Computed values

We ran AM05 on ordered CdS0.5Se0.25Te0.25 [R3m] (remark: doubtful: it includes the strain energy of another functional's geometry) and found that its formation energy is -0.4 eV per atom. We ran r2SCAN+SOC on Y2Pt3PdSn2 [P3m1] and found that its formation energy is -1.0 eV per atom. When HfIr5Sn4 [P4/mmm] is calculated with LAK (remark: doubtful: it includes the strain energy of another functional's geometry), the formation energy is -0.1 eV per atom. When ordered PbSn0.5Si0.5Sb2 [I-4] is calculated with optB88-vdW, the formation energy is 0.2 eV per atom. When CrS [P6_3/mmc] is calculated with LDA (remark: not the ground state; doubtful: it relaxed to a cell whose proportions differ from the given one's by over 8%), the formation energy is -0.6 eV per atom. Measurements on CrS (phase not stated) find a formation enthalpy of -155.64 kJ/mol (298 K). We ran HSE06 on GeC [R3m] and found that its formation energy is 0.4 eV per atom. We ran optPBE-vdW on Ca2AgBiS4 [P2/m] and found that its formation energy is -1.3 eV per atom. We ran LDA on Rh4Au2Ni5 [P-1] (remark: doubtful: it includes the strain energy of another functional's geometry) and found that its formation energy is 0.1 eV per atom. When Ag8In3Sn [R3m] is calculated with r2SCAN+SOC, the formation energy is 0.1 eV per atom. When Sr4N4ClF [C2] is calculated with SevenNet-l3i5 (machine-learned potential), the formation energy is -1.4 eV per atom. We ran MACE-MPA-0 (machine-learned potential) on Ru2NiSi2 [I4mm] and found that its formation energy is -0.5 eV per atom. When Cs2NiTe2 [C2/m] is calculated with r2SCAN (remark: doubtful: it includes the strain energy of another functional's geometry), the formation energy is -0.8 eV per atom. We ran r2SCAN on BaPb2Te3 [P-3m1] and found that its formation energy is -1.0 eV per atom. We ran PBEsol on CoMn [P-3m1] and found that its formation energy is 0.1 eV per atom. When In2TiSe3 [P2_1/m] is calculated with r2SCAN+rVV10, the formation energy is -0.8 eV per atom. When NbPt3Se6Te2 [P3m1] is calculated with HSE06+D3(BJ) (remark: doubtful: it includes the strain energy of another functional's geometry), the formation energy is -0.5 eV per atom. We ran r2SCAN+D3(BJ) on RnF3 [P21/c] and found that its formation energy is -0.9 eV per atom. We ran PBEsol on Ca2LiGe3Al4 [P-4m2] and found that its formation energy is -0.3 eV per atom. When Ge5C3 [P-43m] is calculated with PBEsol, the formation energy is 0.6 eV per atom. When Ba2CuO2F [R-3m] is calculated with r2SCAN+rVV10, the formation energy is -2.6 eV per atom. When Pb2SnCd2Se5 [I4mm] is calculated with HSE06 (remark: doubtful: it includes the strain energy of another functional's geometry), the formation energy is -0.5 eV per atom. We ran rMS-RPBEl on Pb2CdSSe2 [I4mm] (remark: doubtful: it includes the strain energy of another functional's geometry) and found that its formation energy is -0.4 eV per atom. We ran r2SCAN on HgIn2S4 [I-4] and found that its formation energy is -0.6 eV per atom. When ZrWSe2Te2 [P-3m1] is calculated with r2SCAN (remark: doubtful: it includes the strain energy of another functional's geometry), the formation energy is -0.6 eV per atom. We ran PBEsol on ordered Zr5Mo0.5W0.5 [P-1] and found that its formation energy is 0.0 eV per atom. When SrZrBiSbO8 [Cm] is calculated with PBEsol, the formation energy is -2.0 eV per atom. When Co2PdFe4 [I4mm] is calculated with PBEsol, the formation energy is 0.0 eV per atom. We ran LDA on Y3Sc3Al2N8 [R3m] (remark: doubtful: it includes the strain energy of another functional's geometry) and found that its formation energy is -2.0 eV per atom. When HfRh5Ni2 [I4/mmm] is calculated with PET-OMat-S (machine-learned potential), the formation energy is -0.3 eV per atom. When YAgTeSe [P2/m] is calculated with SCAN+rVV10, the formation energy is -1.2 eV per atom. We ran HSE06 on Pd2NiSn4 [R-3m] (remark: doubtful: it includes the strain energy of another functional's geometry) and found that its formation energy is -0.4 eV per atom. We ran PET-MAD-S 1.6 (machine-learned potential) on TaP2 [P6/mmm] (remark: doubtful: it relaxed to a cell whose proportions differ from the given one's by over 8%) and found that its formation energy is 0.4 eV per atom.